Q: What does DFT-HSE06 give for C on O's site with added H near the interface of amorphous SiO2 on β-Ga2O3(-201) (at a depth of 3.2 Å inside the β-Ga₂O₃, measured from interface 1) (remark: one site in one model)?
A: The total spin magnetic moment (q = +4) is 1 Bohr magnetons and the peak single-atom spin from Hirshfeld population analysis, on C, in the +4 charge state is 0.33 Bohr magnetons.

Q: What does DFT-HSE06 give for the F-decorated O vacancy close to the interface of HfO₂ on Si(001) (a-HfO₂, 1.1 Å from interface 1 = upper Si(001) surface in contact with HfO₂) (remark: one site in one model)?
A: The total spin magnetic moment (q = +1) is 0.00 Bohr magnetons, the d(F–Si), shortest bond of the F atom, q = +1 is 1.719 Å and the intrinsic atomic orbital (IAO) partial charge of F in charge state +1 is -0.48 e.

Task: estimate the DFT-r2SCAN result for one Sc atom incorporated in the a-SiC:H network with 42% H (total cell charge +3, mean over cells of the lowest-energy site) (remark: the glass is a bond-switching model; charge or spin leaves the guest in some cells).
Answer: net spin magnetization 0.0 Bohr magnetons

Task: estimate the DFT-HSE06 result for Ga on As's site near the interface of pseudomorphic In0.5Ga0.5As on InP(001) (1.0 Å into the In0.5Ga0.5As from interface 1, at a site bonded to 1 Ga + 3 In) (remark: one site in one model).
Answer: total spin magnetic moment (q = -1) 1 Bohr magnetons, nearest-neighbour distance of the Ga atom (Ga–Ga), q = -1 2.398 Å, intrinsic atomic orbital (IAO) partial charge of Ga in charge state -1 -0.39 e and peak single-atom spin from Hirshfeld population analysis, on Ga, in the -1 charge state 0.23 Bohr magnetons

Q: What does DFT-HSE06 give for interstitial N atom in the vicinity of the SiO₂/Si₃N₄ interface (interface 1, 3.1 Å into a-Si₃N₄, charge +1: bonded to 1 N + 2 Si, charge -3: bonded to 3 Si) (remark: one site in one model)?
A: The total spin magnetic moment (q = 0) is 1 Bohr magnetons, the nearest-neighbour distance of the N atom (N–N), q = 0 is 1.364 Å, the intrinsic atomic orbital (IAO) partial charge of N in charge state 0 is -0.60 e and the peak single-atom spin from Hirshfeld population analysis, on N, in the 0 charge state is 0.54 Bohr magnetons.

Task: estimate the DFT-HSE06 result for near-interface O interstitial in SiO₂/Si(111) (interface 1, 2.9 Å into a-SiO₂, charge 0: bonded to 1 O + 1 Si, charge -2: bonded to 2 Si) (remark: one site in one model).
Answer: total spin magnetic moment (q = -1) 1 Bohr magnetons, d(O–Si), shortest bond of the O atom, q = -1 1.645 Å, intrinsic atomic orbital (IAO) partial charge of O in charge state -1 -0.57 e and peak single-atom spin from Hirshfeld population analysis, on O, in the -1 charge state 0.79 Bohr magnetons

Task: estimate the DFT-HSE06 result for oxygen vacancy (V_O) close to the interface between amorphous La₂O₃ and amorphous SiO₂ (distance to interface 1 = 6.0 Å, in a-SiO₂, Si coordination number 2) (remark: one site in one model).
Answer: total spin magnetic moment (q = 0) 0.00 Bohr magnetons and R_min(Si-Si) across the vacancy (charge 0) 2.43 Å

Task: estimate the DFT-HSE06 result for interstitial C near the SiO₂/4H-SiC interfaces on both polar faces (model 3) (d = 1.3 Å into a-SiO₂, interface 1 (4H-SiC Si face, (0001)), 1O+1Si bonded at charge +2, 1O+2Si bonded at charge -2) (remark: one site in one model).
Answer: total spin magnetic moment (q = -2) 0.00 Bohr magnetons, d(C–O), shortest bond of the C atom, q = -2 1.413 Å and intrinsic atomic orbital (IAO) partial charge of C in charge state -2 -0.68 e

Task: estimate the DFT-HSE06 result for a P vacancy with added H near the interface of Al2O3 on In-terminated InP(001) (2.0 Å into the InP from interface 1, the upper cation-terminated (001) face of InP against Al2O3) (remark: one site in one model; the passivant doesn't stay bonded at the defect; its depth differs with its charge).
Answer: total spin magnetic moment (q = +2) 0.00 Bohr magnetons, d(H–O), shortest bond of the H atom, q = +2 0.979 Å and intrinsic atomic orbital (IAO) partial charge of H in charge state +2 0.38 e

Task: estimate the DFT-HSE06 result for interstitial O near the interface of amorphous Al2O3 on amorphous SiO2 (0.9 Å into the amorphous Al2O3 from interface 2, bonded to 4 Al at charge +2, bonded to 4 Al at charge -2) (remark: one site in one model; the defect moves or rebonds away from this site).
Answer: total spin magnetic moment (q = +2) 0.00 Bohr magnetons, d(O–Al), shortest bond of the O atom, q = +2 1.797 Å and intrinsic atomic orbital (IAO) partial charge of O in charge state +2 -0.87 e

Q: What does DFT-HSE06 give for a Ga dangling bond (backed by three N) with Ge in place of the Ga near the interface of Si3N4 on the polar faces of Al0.25Ga0.75N (0.6 Å into the Al0.25Ga0.75N from interface 1, the metal face, (0001), of Al0.25Ga0.75N against Si3N4) (remark: one site in one model)?
A: The total spin magnetic moment (q = +2) is 0.00 Bohr magnetons, the d(Ge–N), shortest bond of the Ge atom, q = +2 is 1.829 Å and the intrinsic atomic orbital (IAO) partial charge of Ge in charge state +2 is 1.29 e.

Task: estimate the HSE06+D3(BJ) result for a V_O–2H complex near the a-HfO₂/monolayer WS₂ interface (depth in a-HfO₂ = 1.1 Å, relative to interface 1) (remark: one site in one model).
Answer: total spin magnetic moment (q = +1) 1 Bohr magnetons and peak single-atom spin from Hirshfeld population analysis, on Hf, in the +1 charge state 0.26 Bohr magnetons

Task: estimate the DFT-HSE06 result for H interstitial near the interface between Al₂O₃ and In-terminated InAs(001) (0.1 Å into the amorphous Al2O3 from interface 2, the lower cation-terminated (001) face of InAs against Al2O3, bonded to 1 O at charge +1, bonded to 1 O at charge -1) (remark: one site in one model).
Answer: total spin magnetic moment (q = +1) 0.00 Bohr magnetons, d(H–O), shortest bond of the H atom, q = +1 0.965 Å and intrinsic atomic orbital (IAO) partial charge of H in charge state +1 0.37 e

Task: estimate the DFT-HSE06 result for a silicon vacancy near the interface of SiO₂ with the (001) surface of relaxed Si₀.₅Ge₀.₅ (Si₀.₅Ge₀.₅ side of interface 2, d = 3.3 Å, NN = 2 Ge + 2 Si) (remark: one site in one model).
Answer: total spin magnetic moment (q = -1) 1 Bohr magnetons, R_min(Ge-Ge) across the vacancy (charge -1) 2.72 Å and peak single-atom spin from Hirshfeld population analysis, on Si, in the -1 charge state 0.45 Bohr magnetons

Q: What does DFT-HSE06 give for a Ge dangling bond (backed by three Ge) with added F near the interface of nitrided GeO2 on Ge(001) (0.9 Å into the Ge from interface 2) (remark: one site in one model; the defect moves or rebonds away from this site)?
A: The total spin magnetic moment (q = -1) is 1 Bohr magnetons, the d(F–Ge), shortest bond of the F atom, q = -1 is 1.773 Å, the intrinsic atomic orbital (IAO) partial charge of F in charge state -1 is -0.53 e and the peak single-atom spin from Hirshfeld population analysis, on Ge, in the -1 charge state is 0.42 Bohr magnetons.

Task: estimate the DFT-HSE06 result for a Ga vacancy near the interface of SiO2 on the polar faces of GaN (1.2 Å into the GaN from interface 2, the N face, (000-1), of GaN against SiO2, at a site bonded to 4 N) (remark: one site in one model; the defect moves or rebonds away from this site).
Answer: total spin magnetic moment (q = -1) 2 Bohr magnetons, R_min(N-N) across the vacancy (charge -1) 2.83 Å and peak single-atom spin from Hirshfeld population analysis, on N, in the -1 charge state 0.72 Bohr magnetons